We ran ωB97M-V/SMD//B3LYP-D4 on germanium–germanium bond cleavage of GeH(GeH3)2–GeH3 by HF with H3O⁺ in water, modelling germanium (3 additional explicit waters, 1 M preassociated etchant, dissociative mechanism) (remark: this method missed its lab check; no saddle was found, so a constrained structure stands in for it) and found that its ΔE(TS2) relative to separated reactants, Ge-F bond formation with H transfer is 81.7 kJ/mol.
When wurtzite ZnO containing 25 at.% calcium relative to total cations (film orientation (0001), +3% biaxial strain, Zn36Ca12O48 simulation cell, one quasi-random structure) is calculated with r2SCAN (remark: not checked against measurements), the lattice constant a is 3.480 angstrom and the unit-cell edge c is 5.006 angstrom.